tetragonal ZnFe₂Mn (P4/mmm, no. 123) was studied in r²SCAN, where its plasma frequency equals 5.94 eV, its Fermi-surface rms average of v_F equals 5.32 ×10⁵ m/s, its figure of merit ρ_0λ equals 9.28 ×10⁻¹⁶ Ω m², its minimum plasma frequency equals 5.65 eV, its Drude plasma energy (maximum over directions) equals 6.07 eV and its electrical resistivity times electron mean free path (ρ·λ) for transport along the best axis equals 8.39 ×10⁻¹⁶ Ω m².

Within r2SCAN+rVV10, orthorhombic Y₄LaSe₆ (Cmcm, no. 63) is found to have a plasma frequency of 3.12 eV, a Fermi-surface rms average of v_F of 5.34 ×10⁵ m/s, a figure of merit ρ_0λ of 28.6 ×10⁻¹⁶ Ω m², a minimum plasma frequency of 1.26 eV, a Drude plasma energy (maximum over directions) of 3.83 eV and an electrical resistivity times electron mean free path (ρ·λ) for transport along the best axis of 19.8 ×10⁻¹⁶ Ω m².

Within r²SCAN, monoclinic AuMg₂Ca₈ (C2/m, no. 12) is found to have a plasma frequency of 3.04 eV, a Fermi-surface rms average of v_F of 3.40 ×10⁵ m/s, a figure of merit ρ_0λ of 20.3 ×10⁻¹⁶ Ω m², a minimum plasma frequency of 2.95 eV, a Drude plasma energy (maximum over directions) of 3.17 eV and an electrical resistivity times electron mean free path (ρ·λ) for transport along the best axis of 19.3 ×10⁻¹⁶ Ω m².

TiGa2 (I41/amd) was studied in r²SCAN, where its plasma frequency equals 3.47 eV, its Fermi-surface rms average of v_F equals 4.89 ×10⁵ m/s, its figure of merit ρ_0λ equals 20.9 ×10⁻¹⁶ Ω m², its minimum plasma frequency equals 2.93 eV, its Drude plasma energy (maximum over directions) equals 3.71 eV and its electrical resistivity times electron mean free path (ρ·λ) for transport along the best axis equals 17.9 ×10⁻¹⁶ Ω m².